DFT-r2SCAN gives Au4 Ba7 Rh1 (space group Cm) an incompressibility of 24 GPa.
DFT-r2SCAN predicts that Ca3 Pt7 Si4 (space group C2/m) has a Bader volume averaged over Ca sites of 11.8 Å3, a Bader volume averaged over Pt sites of 22.1 Å3 and a Bader volume averaged over Si sites of 11.9 Å3.
r2SCAN+rVV10 gives Cl9 In5 (space group R3̄c) an energy offset between the first and second valence bands of 0.00 eV.
r2SCAN+rVV10 predicts that Ga2Se3 (space group P21/c) has a d_NN(Ga–Se) of 2.34 angstrom.
DFT-r2SCAN predicts that Al8 Ga1 Pd2 (space group C2/m) (remark: metallic, and in good metals electrons carry most of the heat) has a ratio of bulk to shear moduli (K/G) of 1.89, a speed of sound (longitudinal) of 6.18 km s⁻¹, a transverse acoustic velocity of 3.44 km s⁻¹, a Debye sound velocity v_D of 3.83 km s⁻¹, a Debye temperature of 453 K and a κ_ph,min of 1.1 W/(m K).
r2SCAN+U predicts that Cr1 F10 Mn4 (space group R3̄m) has a conduction-band effective mass of 0.56 m_0.
DFT-r2SCAN gives In4 Rh2 Y5 (space group Pbam) a Fermi-level density of states of 0.52 per eV per atom.
DFT-r2SCAN predicts that Sc4GaTe (space group Pnma) has a volume magnetization μ_0M of 0.001 T and a spin polarization at E_F of -1 %.